Zr2PdNi2, (100) film, about 10 Å thick (on the ordered crystal's own axes), with Fe for the outermost Ni
functional: DFT (r2SCAN)
net magnetic moment: 0.33 μB/atom